First-principles data

r2SCAN meta-GGA gives Ge3N4 (Pmn21) a cell volume per atom of 12.3 Å³/atom.